Calculated properties

| Crystal | Symmetry | System | Functional | Remark | Result |
|---|---|---|---|---|---|
| Ru3RhPt2 | P3m1 | (11-20) surface, 6.8 Å thin film | r²SCAN+D3(BJ) | - | surface formation energy 3.4 J m-2 |
| zeta-V4C3 | - | - | HSE06 hybrid DFT | - | mean density of states in a window of roughly ±0.2 eV centred on EF 0.345 states/eV per atom |
| ZrTaIr2Si2 | P2_1/m | Sc atom occupying a Ta lattice site (Sc_Ta), sublattice concentration 1/4 | PET-OMat-S (machine-learned potential) | - | substitution energy -0.8 eV |
| SrYSe2F | P4/nmm | - | PET-MAD-S 1.6+D3(BJ) (machine-learned potential) | without LO-TO splitting | highest optical phonon frequency at Γ 341 cm⁻¹ |
| Na2CaGeBr6 | R3 | Se atom occupying a Br lattice site (Se_Br) (site 1 of 2), sublattice concentration 1/18 | r2SCAN meta-GGA | - | total spin moment per cell 1 Bohr magnetons; highest spin magnetic moment among all atomic sites 0.232 Bohr magnetons |
| CuSnAsS4 | Imma | neutral As-on-Sn antisite, 28-atom cell | r2SCAN meta-GGA | - | average outward breathing displacement of the defect's nearest neighbours -0.003 Å; maximum host-atom displacement 0.071 Å |
| Pt8Sb | C2/m | - | HSE06 hybrid DFT | - | mean density of states in a window of roughly ±0.4 eV centred on EF 0.727 states/eV per atom |
| Ca3N2 | P-3m1 | (10-11) surface, 8.9 Å thin film | DFT (PBEsol) | - | E_vac − E_VBM 2.5 eV |
| WVO4 | Pmn2_1 | (100) surface, 7.0 Å thin film | HSE06 hybrid DFT | doubtful: it includes the strain energy of another functional's geometry | surface formation energy 1.3 J m-2 |
| AcFBrI | R3m | freestanding sheet, 2-layer | r²SCAN+D3(BJ)+SOC | - | electron effective mass m* 0.58 m_e |
| ScAl2B6 | P6/mmm | neutral Al-on-B antisite (Al_B), 54-atom supercell, referenced to the pure elements | HSE06 hybrid DFT | doubtful: it includes the strain energy of another functional's geometry | formation energy E_f 4.1 eV |
| BaAg2 | Cmmm | - | DFT (PBEsol) | doubtful | mean density of states in a window of roughly ±0.4 eV centred on EF 0.403 states/eV per atom |
| ScTiIr | - | (001) surface slab, ca. 8 Å thick, in the ordered crystal's own setting | HSE06 hybrid DFT | - | electron work function 3.2 eV |
| Ca3Ag2Ge4 | C2/m | Ga atom occupying a Ge lattice site (Ga_Ge) (3-fold site), sublattice concentration 1/12 | DFT (PBEsol) | - | substitution energy 0.0 eV |
| Pb3CdSn2Te6 | Pm | neutral vacancy on the Te sublattice (V_Te) (next to 3 Pb and 3 Sn), 24-atom supercell, referenced to the pure elements | MACE-MPA-0 (machine-learned potential) | - | formation energy E_f 1.6 eV |
| TiCu2Al | Fm-3m | Cr atom occupying a Ti lattice site (Cr_Ti), sublattice concentration 1/8 | AM05 | - | mean density of states in a window of roughly ±0.4 eV centred on EF 0.476 states/eV per atom; spin polarisation in the vicinity of the Fermi level 15.76 %; total spin moment per cell 3.362 Bohr magnetons; highest spin magnetic moment among all atomic sites 3.130 Bohr magnetons |
| Li2Ba2SbBi | P-6m2 | (11-20) surface, 4.9 Å thin film | r2SCAN meta-GGA | - | E_vac − E_CBM 1.9 eV |
| FeIr2 | P-3m1 | (11-20) surface, 4.0 Å thin film | MACE-MPA-0 (machine-learned potential) | - | surface formation energy 2.7 J m-2 |
| Hf2S | P-3m1 | (11-20) surface, 8.5 Å thin film | HSE06 hybrid DFT | - | calculated band gap 0.0 eV |
| Ba2CuGa3Ge4 | P-4m2 | La atom occupying a Ba lattice site (La_Ba), dopant: La, 10% | BEEF-vdW | doubtful | mean density of states in a window of roughly ±0.4 eV centred on EF 0.286 states/eV per atom |
| La2FeZnO6 | R-3 | neutral Fe-on-Zn antisite, 40-atom cell | PBEsol+DMFT | - | maximum dynamically screened moment of a d shell in the paramagnetic state 4.502 Bohr magnetons; largest instantaneous d-shell moment m_inst 4.549 Bohr magnetons |
| SrAgTeF | P4/nmm | (100) surface, 6.4 Å film | HISS | doubtful: it includes the strain energy of another functional's geometry | surface formation energy 0.6 J m-2 |
| Ta4Mo3 | R-3m | (0001) surface, 6.5 Å thin film | WC | doubtful: it includes the strain energy of another functional's geometry | surface formation energy 3.2 J m-2 |
| ZrNb3CN3 | P3m1 | (11-20) surface, 7.6 Å thin film | DFT (PBEsol) | - | surface formation energy 3.0 J m-2 |
| Al2PAs | P-1 | - | DFT (PBEsol) | - | mean density of states in a window of roughly ±0.4 eV centred on EF 0.210 states/eV per atom |
| V5GaAl2 | - | (100) surface slab, ~9 Å slab cut parallel to {110} of the tetragonal parent structure, with Mg occupying the outermost Al sites | r2SCAN meta-GGA | - | electron work function 4.2 eV |
| MnPt7Si2 | I4/mmm | (100) surface, 3.9 Å thin film | DFT-LDA | not the ground state | mean density of states in a window of roughly ±0.2 eV centred on EF 0.516 states/eV per atom; spin polarisation in the vicinity of the Fermi level -4.83 %; highest spin magnetic moment among all atomic sites 4.144 Bohr magnetons |
| W2MoSi5C8 | R3m | N atom occupying a C lattice site (N_C) (site 7 of 8), dopant: N, 12.5% | r²SCAN+SOC | - | mean density of states in a window of roughly ±0.4 eV centred on EF 0.359 states/eV per atom |
| Ba4AgAuO4F2 | C2/m | - | DFT (PBEsol) | doubtful | electron effective mass m* 0.89 m_e |
| Pt2CoPdNi12 | Fmm2 | - | r2SCAN meta-GGA | - | average volume per atom 12 Å³/atom |
| PtNi3Al6 | P3m1 | (11-20) surface, 8.1 Å thin film | HSE06 hybrid DFT | - | mean density of states in a window of roughly ±0.2 eV centred on EF 0.302 states/eV per atom |
| SrRuOsO6 | P312 | (11-20) surface, 5.3 Å thin film | DFT (PBEsol) | - | average nearest-neighbor distance 1.883 Å; film thickness (nucleus to nucleus) 4.530 Å; min. internuclear distance 1.749 Å |